DFT results

## gas-phase dissociative ionization e⁻ + GeMe(OMe)2 → Ge(OMe)2 + CH3⁺ + 2 e⁻
B2GP-PLYP-D3(BJ)//ωB97X-D3(BJ) results
remark: not checked against measurements
0 K thermochemical threshold energy: 10.70 eV

## orthorhombic TiZn16 in Cmcm, orthorhombic
RPBE//rev-vdW-DF2 results
remark: not checked against measurements
ΔHf(298 K), harmonic approximation: -0.049 eV/atom

## hafnon (hafnium silicate), H_i-H_i, charge 0, atom: O with 1 Si at 1.63 Å and 2 Hf at 2.14 to 2.24 Å, 2.2 Å from the defect
r2SCAN meta-GGA results
QTAIM atomic charge of O in the ground state: -1.48 e
defect-induced change in the Bader charge on oxygen: 0.00 e

## corundum (alumina), C_Al-V_Al, charge 0, spin 1, about C1 symmetry, nucleus: Al with 6 O at 1.81 to 2.05 Å, 4.23 Å from the atom with the most spin
r²SCAN on HSE06 geometries results
remark: the ground state is unsure
quadrupole coupling constant CQ(²⁷Al): 5.44 MHz
site spin magnetisation (Voronoi-cell integration): -0.006 electrons

## Sb-substituted InGaZnO4 (R3m, 11.1% of the In sublattice, 1.4×10²¹ cm⁻³), crystal with Ga and Zn in separate layers, periodic array of neutral dopants, at the undoped r2SCAN lattice, no spin-orbit coupling
r2SCAN meta-GGA results
remark: not checked against measurements; one dopant per cell can't show mixed charge states
no. of free carriers per dopant (host conduction or valence band): 0.00

## BaSnO3 with the perovskite structure, stress-free, space group Pm-3m
r²SCAN+rVV10 results
remark: not checked against measurements
mean barium–ligand distance: 2.914 Å
minimum bond length around Ba: 2.914 Å
Ba effective coordination number: 12.0
greatest distance of any Ba atom from its ideal site: 0.00 Å
mean tin–ligand distance: 2.060 Å
minimum bond length around Sn: 2.060 Å

## W(110) with 3.5 Br per nm² on its terrace, etch step *WBr + *Br → WBr2(g) (the W is an adatom, and takes Br from the terrace), 1.13 nm² cell
transition-state theory on r²SCAN+rVV10 results
remark: not checked against measurements; a higher saddle may lie on the way; the products lie above the transition state
log10 k for crossing the barrier at 25 °C (k in s⁻¹): 4.4
log10 k for crossing the barrier at 250 °C (k in s⁻¹): 8.0
log10 k for crossing the barrier at 600 °C (k in s⁻¹): 9.9

## Rh_6 cluster on the clean α-MoO3(010) surface, unreacted with the surface
r²SCAN+rVV10 results
remark: this method missed its lab check; an atom lies within the surface
energy of the heaped or upright form less the flat-lying form: 0.13 eV

## bare Mo(110) slab, inhibitor layer of butyl(dimethylamino)dimethylsilane (bound by SiMe2(nBu)(NMe2) → SiC8H20N* + ½ H2), 1.54 nm² cell
r²SCAN+rVV10 results
remark: this method missed its lab check on layers' densities and losses; its electronic state is in doubt
differential reaction energy per molecule between coverages of 2 and 2.6 nm⁻²: -0.55 eV

## formation of cyclo[CH2CH2CH2CH2CH]* and H* from cyclo[CH2CH2CH2CH2CH2]* on the NiAl(110) facet with Al/Ni termination
harmonic transition-state theory on rev-vdW-DF2 results
remark: this method missed its lab check on barriers
log10(kf/s⁻¹) at 200 °C: -0.2
log10(kf/s⁻¹) at 300 °C: 1.9
log10(kf/s⁻¹) at 400 °C: 3.4
log10 of the site-normalized backward rate constant in s⁻¹ at unit coverages, 300 °C: 7.7
log10 of the reactive sticking coefficient at 300 °C: -10.4

## wurtzite AlN alloyed with Mg and Hf at 8.33% and 8.33% of the cation sites, respectively, (0001) film at -1% biaxial strain, one quasi-random Al40Mg4Hf4N48 cell, single domain
r2SCAN meta-GGA results
remark: the same calculation in r2SCAN+rVV10 missed its lab check
clamped-film piezoelectric coefficient d33,f along the film normal: 4.91 pm/V

## TiP-type zirconium monoarsenide in P6_3/mmc, hexagonal, r2SCAN structure
r²SCAN with spin–orbit coupling + Boltzmann transport with a constant mean free path results
remark: not checked against measurements
transverse orbital magnetoresistance ratio averaged over three axes for field times mean free path of 100 T nm: 3.9 %
transverse orbital magnetoresistance ratio averaged over three axes for field times mean free path of 1000 T nm: 100 %
longitudinal Lorentz-force magnetoresistance Δρ/ρ0 (three-axis mean, B × mean free path = 100 T nm): 1.9 %
longitudinal Lorentz-force magnetoresistance Δρ/ρ0 (three-axis mean, B × mean free path = 1000 T nm): 29 %

## reaction [ZrF4(H2O)4] + F⁻ ⇌ [ZrF5(H2O)]⁻ + 3 H2O in aqueous solution
r²SCAN-D4/SMD//B3LYP-D4 with no outer waters results
remark: the same calculation in ωB97M-V/SMD missed its lab check; the method's mean absolute error on like measurements is 8.8 log units
log10 of the stability constant at 25 °C: 22.8

## reaction RuCp2* + H* → Ru(Cp)* + CpH* on Al-terminated RuAl(100)
harmonic transition-state theory on rev-vdW-DF2 results
remark: this method missed its lab check on barriers; the path may rise further; only an estimate, as no saddle converged
log10 of the forward reaction rate per site in s⁻¹ at unit coverages and 200 °C: -5.2
log10 of the forward reaction rate per site in s⁻¹ at unit coverages and 300 °C: -2.3
log10 of the forward reaction rate per site in s⁻¹ at unit coverages and 400 °C: -0.3
log10 of the site-normalized backward rate constant in s⁻¹ at unit coverages, 300 °C: -17.9

## native oxide of Co metal (wurtzite CoO(0001) model, 5.7 bridging OH groups per nm²), bis(ethylcyclopentadienyl)ruthenium adsorbed on a full inhibitor layer of butanethiol (bound by BuSH + OH* → C4H9S* + H2O; 5.7 per nm²), less one molecule per cell,, 1.40 nm² cell
transition-state theory on r²SCAN+rVV10 results
remark: not checked against measurements; with estimated vibrations
log10 of the first-order rate constant for molecular desorption in s⁻¹ at 150 °C: 12.3

## gas-phase dissociative electron attachment e⁻ + InCl2(NEtMe) → InCl2⁻ + NEtMe
B2GP-PLYP-D3(BJ)//ωB97X-D3(BJ) results
remark: not checked against measurements
0 K thermochemical threshold energy: -0.93 eV

## Sc-substituted wurtzite AlN (25% cation-site substitution), (0001) film at -1% biaxial strain, one quasi-random Al36Sc12N48 cell, lowest unconstrained path found for polarization reversal in 48 formula units
HSE06 on r²SCAN+rVV10 geometries results
remark: not checked against measurements
ΔEsw (switching barrier): 79.5 meV per formula unit

## GaMe3 adsorbed on amorphous InGaZnO4 with 6.9 OH per nm², coverage 0.86 per nm², reacted: split into GaC2H6 (on O) and CH3 (on Ga), 1 Ga-C bond opened
ωB97M-V//r²SCAN+rVV10 results
remark: not checked against measurements; one small patch, and a learned potential made the glass; the surface is metastable, as it has a lower form; other products may be lower
reactive adsorption energy from the gas (negative if exothermic): -2.06 eV

## monoclinic ordered Ga0.125Al0.875N in Cm, monoclinic, point defect La_Ga, an ordered alloy
DD-RSH-CAM results
remark: less sure for a partly filled d or f shell
trap level Et − Ev (2+/+): 0.43 eV
trap depth Ec − Et (2+/+): 5.55 eV
trap level Et − Ev (+/0): 1.24 eV
trap depth Ec − Et (+/0): 4.75 eV

## amorphous multicomponent oxide with In, Ga and Zn cations in a mole ratio of 2:1:1, O atom (of a hydroxyl; neighbours Ga at 1.89 Å (which has 4 O), Zn at 2.04 Å (5 O); H at 1.005 Å; 1.0 Å from the defect) at interstitial H (charge +1; as a hydroxyl; nearest metals Zn at 2.3 Å, Ga at 2.4 Å, Zn at 2.9 Å, Zn at 3.0 Å and In at 3.0 Å), 1 eV broadening, energy scale calibrated to ZnO's measured peak
LAK with a full core hole on r²SCAN geometries results
remark: not checked against measurements; a learned potential made the glass; the structure isn't a minimum in HSE06
O K-edge absorption cross section at the 1st of 4 peaks: 0.84 Mb
σ_peak (O K-edge, 2nd of 4 peaks): 1.06 Mb
O K-edge XAS peak height (absolute cross section, 3rd of 4 peaks): 1.03 Mb
O K-edge XAS peak cross-section (peak 4 of 4): 0.34 Mb

## W(NtBu)2(NMe2)2 adsorbed on bare Ru(0001), coverage 0.63 per nm², intact
rev-vdW-DF2 results
remark: partly dissociated, with a bond stretched by over 18%; at best metastable, as a reacted form is lower in r2SCAN+rVV10
shortest W-Ru bond length between adsorbate and surface: 2.37 Å

## clean (100) surface of silicon with p(2×2) ordering of buckled dimers, Si atom (in Cl5Si2; bonded to 2 Cl and Si, and to Si of the surface) of reacted Si2Cl6 (split into Cl5Si2 (on Si) and Cl (on Si)), coverage 0.85 per nm²
r²SCAN ΔSCF on r²SCAN+rVV10 geometries results
remark: not checked against measurements; other products may be lower
Si 2p3/2 binding energy shift relative to Si bonded to 3 Cl and Si in gas-phase Si2Cl6: -2.45 eV
Si 2p3/2 BE shift due to initial-state effects (ref. Si bound to 3 Cl and Si in Si2Cl6 vapour): -0.53 eV
Si 2p3/2 BE shift due to final-state effects (ref. Si bound to 3 Cl and Si in Si2Cl6 vapour): -1.92 eV

## Y-Ta co-doped m-ZrO2 (P21/c), 6.25 cat% Y and 6.25 cat% Ta, clamped to the polar phase's (001) plane at +2% biaxial strain, in its own lowest orientation, one quasi-random Zr28Y2Ta2O64 cell
r²SCAN+rVV10 results
effective coordination number of yttrium: 6.7
mean Y bond length: 2.252 Å
effective coordination number of zirconium: 6.6
mean Zr bond length: 2.139 Å
effective coordination number of tantalum: 6.5
mean Ta bond length: 2.041 Å

## gaseous Nb(NtBu)H(NEt2)2
PBE0-D3(BJ) results
shortest Nb-N distance, centre to ligand: 1.752 Å
d_max(Nb-N), center to ligand: 1.987 Å
R(Nb-H), central atom-ligand: 1.801 Å
intrinsic atomic orbital charge on the central Nb: 1.19 e
atoms-in-molecules (AIM) charge of the central Nb atom: 2.26 e

## SiH2Cl adsorbed on Ni/Si-terminated NiSi(111) precovered with 1.9 (Cp) per nm², 1.54 nm² cell
rev-vdW-DF2 results
net atoms-in-molecules (AIM) charge of the adsorbate: -0.21 e
adsorbate-induced work function change: 0.39 eV
wavenumber of the stiffest harmonic adsorbate mode: 2134 cm⁻¹

## NH2/NH-terminated β-Si3N4(0001) (6.0 NH2 nm⁻², 6.0 NH nm⁻²), band of the scissor of CH2 bonded to two C (one mode per cell) at the reacting site after the step N-H* + Si(nPr)Cl3 → N-Si(nPr)Cl2* + HCl, 1.5 nm² cell
DFT (PBEsol) results
remark: not checked against measurements; the product may have lower forms
infrared intensity per cell for polarization perpendicular to the surface: 0.2 km/mol

## gaseous RhH(CO)4, name: tetracarbonylhydridorhodium
binary-encounter-Bethe (BEB) theory on Hartree-Fock orbitals with an ωB97M-V threshold results
remark: not checked against measurements; Hartree-Fock's electronic state may differ from DFT's
⟨σ_ion v⟩ for Maxwellian electrons at kT_e = 2 eV: 3.7e-16 m³/s
⟨σ_ion v⟩ for Maxwellian electrons at kT_e = 3 eV: 2.6e-15 m³/s
⟨σ_ion v⟩ for Maxwellian electrons at kT_e = 5 eV: 1.6e-14 m³/s
⟨σ_ion v⟩ for Maxwellian electrons at kT_e = 10 eV: 8.7e-14 m³/s

## the transition state of the gas-phase protolysis MoO2Br2 + HN(CH3)2 → MoO2(N(CH3)2)Br + HBr, singlet path
ωB97X-D3(BJ) results
interatomic distance R(H-Br) of the incipient bond: 1.61 Å
H–Br Mayer bond order (forming bond): 0.70

## amorphous multicomponent oxide with In, Ga and Zn cations in a mole ratio of 3:1:1, O atom (bonded to 3 In and 1 Zn; 3.03 Å from the defect) at an O vacancy holding one H (charge +1; as H on metal; the missing O was bonded to 2 In and 2 Zn; nearest metals Zn at 2.0 Å, In at 2.1 Å, In at 2.4 Å, Zn at 2.6 Å and Zn at 3.1 Å)
r2SCAN meta-GGA results
remark: not checked against measurements; a learned potential made the glass; without the cell's charged background, about 0.2 eV higher per unit of positive charge; with the core hole its sign may differ
initial-state oxygen 1s core-electron binding energy minus its mean value in the film without defects: -0.13 eV
initial-state chemical shift of the O 1s XPS binding energy from the same atom's defect-free value: 0.13 eV

## amorphous In-Ga-Zn oxide (In:Ga:Zn = 2:2:1), In atom (bonded to 6 O; 3.80 Å from the defect) at interstitial H (charge -1; as H on metal; nearest metals In at 1.9 Å, In at 2.0 Å, In at 2.8 Å, In at 3.1 Å and In at 3.4 Å)
LAK on r²SCAN geometries results
remark: such values missed their lab check, which had only other elements; a learned potential made the glass; usually not the lowest form at this charge
¹¹⁵In NQCC (C_Q): -177 MHz

## L21 Cu2ZrAl
RPBE + Boltzmann transport results
remark: the same calculation in r2SCAN missed its lab check
electron mean free path at 295 K, ρλ/ρph: 7.15 nm
electronic mean free path at 295 K, weighted by contribution to the current: 7.27 nm

## hydroxylated m-HfO2(-111) with 2.3 terminal and 2.3 bridging OH groups per nm², band of the O-H stretch of hydrogen-bonded OH bonded to two Hf (one mode per cell) at the reacting site before the step O-H* + SiMe2(NMe2)2 → O-SiMe2(NMe2)* + HNMe2, 1.3 nm² cell
rev-vdW-DF2 results
⟨d⟩ of the stretching bonds: 1.012 Å